Simulation summary

a-InGaZnO4 (cooling rate 270 K/ps), O atom (bonded to 3 In and 1 Ga; 2.92 Å from the defect) at an O vacancy holding one H (charge +1; as H on metal; the missing O was bonded to 2 In, 1 Ga and 1 Zn; nearest metals Ga at 1.8 Å, In at 2.2 Å, In at 2.3 Å, Zn at 2.4 Å and In at 3.6 Å) by r²SCAN (remark: not checked against measurements; a learned potential made the glass; without the cell's charged background, about 0.2 eV higher per unit of positive charge; with the core hole its sign may differ) => initial-state oxygen 1s core-electron binding energy minus its mean value in the film without defects 0.04 eV, ΔE_B(O 1s, initial state) with respect to the same site in the defect-free cell 0.09 eV